DFT results

| crystal | space group | case | experiment | functional | electron affinity (EA) [eV] |
|---|---|---|---|---|---|
| BaCa2As2 | Cmc21 | (100) surface, 4.6 Å film | - | HSE06@PBE | 2.19 |
| lithium chloride (LiCl) | - | (10-10) film, roughly 14 Å in thickness, outermost Cl sites occupied by I | - | revPBE+D3(BJ) | 1.73 |
| ZnCdSb3I(010) slab | Cc | 5.0 Å thick layer | - | GGA-PBE | 3.28 |
| Bi3SbTe6 | - | sheet | - | r²SCAN | 4.40 |
| Al2GaIn2As5(010) slab | Cm | 4.1 Å thick layer | - | PW91 | 3.53 |
| alpha-cristobalite silica(001) slab | P41212 | 10.7 Å thick layer | SiO2 (amorphous): electron affinity = 0.9 eV (298 K) | RPBE | 4.35 |
| In2GaAs2Sb | P3m1 | (11-20) surface, 4.3 Å film | - | GGA-PBEsol | 3.73 |
| beta-Si3N4 | P63/m | (0001) surface, 4.4 Å film | Si3N4 (amorphous): electron affinity = 2 eV | rVV10 | 4.70 |